| Formula | Space group | Case | Method | Remark | Result |
|---|---|---|---|---|---|
| Lu9ZnGa2 | Cmmm | - | WC | - | electronic density of states near the Fermi level (within about 0.4 eV) 0.997 states/eV per atom |
| Ti4S2Se5Te | P3m1 | on the lattice of Hf4S2Se5Te | DFT (LDA) | doubtful: the average over energy may be far from the value at the Fermi level itself, and can even change the other way | electronic density of states near the Fermi level (within about 0.4 eV) 0.576 states/eV per atom |
| Sc4Hf2TlIn | P4/mmm | - | r2SCAN+SOC | - | electronic density of states near the Fermi level (within about 0.4 eV) 0.949 states/eV per atom |
| Hf3Ta4TiSi4 | Amm2 | +2% biaxial strain in the (001) plane, other dimensions held | DFT-PBEsol | - | electronic density of states near the Fermi level (within about 0.4 eV) 0.556 states/eV per atom; strain energy Es 17.20 meV atom⁻¹; mean in-plane stress σ∥ (positive = tensile) 7.866 GPa |